Computed values

compound  space group  method  result
uranic oxide (UO3)  P212121  r²SCAN shifted to the HSE06 gap  refractive index n along [100] at λ = 589 nm 2.36; refractive index along the b axis at 589 nm 2.44; n_c(589 nm) 2.32
InNi4La2As3  P-4m2  r²SCAN  interband ε_2 at 0.5 eV 55; interband ε_2 at 0.75 eV 32; interband ε_2 at 1 eV 17; interband ε_2 at 1.25 eV 17; interband ε_2 at 1.5 eV 16; interband ε_2 at 2 eV 15
Y6TeSe5  C2/m  r²SCAN+rVV10  L* 76; CIELAB red-green coordinate a* 4; b* value 41; CIELAB chroma C* 41
C24H26CuO4  P-1  r²SCAN+rVV10  spacing between the uppermost valence band and the next one of like spin 0.35 eV; absolute energy difference between the majority- and minority-spin VBMs 0.27 eV